## (100) orthorhombic TiGeSi surface (Fdd2), 4.9-Å-thick slab
GGA-PBEsol results
WF: 4.76 eV